formula & symmetry & method & remark & energy of formation [eV/atom] & experiment \\
\hline
As4 Ba1 Ge4 Sr1 & P2/m, No. 10 & r²SCAN+rVV10 & - & -0.47 & - \\
Pd6InSn & Fm-3m & PBEsol & - & -0.50 & - \\
Au1 Ga1 Hf1 Pd1 & F4̄3m, No. 216 & MACE-MPA-0 (machine-learned potential) & - & -0.57 & - \\
In1 Mg1 Sc1 Si1 & Pmmm, No. 47 & OFR2 & - & -0.31 & - \\
C1 Hf3 N3 Nb1 & Pmmm, No. 47 & MACE-MPA-0 (machine-learned potential) & - & -1.46 & - \\
Ga1 Nb5 & Cmmm, No. 65 & OFR2 & - & -0.14 & - \\
Al4 Mg1 Nb1 & F4̄3m, No. 216 & MACE-MPA-0 (machine-learned potential) & - & -0.15 & - \\
Al3 Mo1 & P6₃/mmc, No. 194 & PET-OMat-S (machine-learned potential) & - & -0.16 & - \\
At1 H4 N1 & Imm2, No. 44 & PET-MAD-S 1.6 (machine-learned potential) & - & -0.50 & - \\
Ba2 O4 Sn1 & Pbam, No. 55 & r²SCAN+rVV10 & - & -2.54 & - \\
Ge1 La4 Pt2 Si5 & Fmm2, No. 42 & PET-OMat-S (machine-learned potential) & - & -0.97 & - \\
Mo1 O6 W1 & Pma2, No. 28 & r2SCAN & - & -2.18 & - \\
Rb3Br2Cl & Cmcm & SevenNet-l3i5 (machine-learned potential) & - & -1.88 & - \\
half-Heusler ZrCoSb & F-43m & vdW-DF2 & - & -0.60 & - \\
Zr6Ge2Al & P-62m & LDA & - & -0.59 & - \\
hexagonal FeGe & - & TM & - & -0.19 & - \\
Ag1 Mg1 Sn1 & P6₃/mmc, No. 194 & PBEsol & - & -0.11 & - \\
Nb2 Ta1 Ti1 & F4̄3m, No. 216 & r2SCAN & - & 0.05 & - \\
Ru2 Sc3 Zn1 & P4/mmm, No. 123 & revTPSS & doubtful: it includes the strain energy of another functional's geometry & -0.50 & - \\
Ba1 Ge2 La1 Sn2 & P3̄m1, No. 164 & AM05 & doubtful: it includes the strain energy of another functional's geometry & -0.57 & - \\
Al1 N5 Sc2 Y2 & R3̄m, No. 166 & LDA & doubtful: it includes the strain energy of another functional's geometry & -2.03 & - \\
Ca1 Ir1 Ni1 Si2 & I4̄m2, No. 119 & PET-OMat-S (machine-learned potential) & - & -0.77 & - \\
Cu3 Sb1 & I4/mmm, No. 139 & PET-OMat-S (machine-learned potential) & - & 0.09 & Cu3 Sb1 (phase not stated): formation enthalpy -2.5 kcal/mol (298 K) \\
F6 Ga1 In1 & R3̄, No. 148 & PBEsol & - & -2.57 & - \\
Pb5 Se4 Te1 & R3m, No. 160 & r²SCAN-L & - & -0.51 & - \\
Ag1 Ru1 Si2 Sr2 & P4̄m2, No. 115 & PBEsol & - & -0.34 & - \\
La2AsO2 & I4/mmm & HSE06 & - & -2.77 & - \\
Cr1 Ru1 Ta1 V1 & P4mm, No. 99 & PBEsol & - & -0.24 & - \\
Tb2B & R-3m & PBEsol & - & 0.06 & - \\
Al1 Hf1 Mg1 N4 Sc1 & P2/m, No. 10 & SCAN & doubtful: it includes the strain energy of another functional's geometry & -1.69 & - \\
YSeF & P4/nmm & r2SCAN & - & -3.20 & - \\
Au2 Cu1 Zn3 & P4/mmm, No. 123 & r2SCAN & - & -0.18 & - \\